First-principles data

According to ωB97M-V//ωB97X-D3(BJ), gaseous WBr3 (name: tungsten tribromide) (remark: a ground state's spin is unsure) has a ΔE_relax (cation, neutral geometry → cation geometry) of -0.24 eV.
According to ωB97M-V//ωB97X-D3(BJ), gaseous SiCl2(C2H4) (name: dichloro(ethylene)silicon) has a ΔE_relax (cation, neutral geometry → cation geometry) of -0.95 eV.
At the ωB97M-V//ωB97X-D3(BJ) level, gaseous IrCp(N2) (name: (cyclopentadienyl)(dinitrogen)iridium) shows a ΔE_relax (cation, neutral geometry → cation geometry) of -0.29 eV and a ΔE for anion relaxation from the neutral equilibrium structure of -0.18 eV.
At the ωB97M-V//ωB97X-D3(BJ) level, gaseous SiH3(NCO) (name: (isocyanato)silane) shows a ΔE_relax (cation, neutral geometry → cation geometry) of -0.25 eV.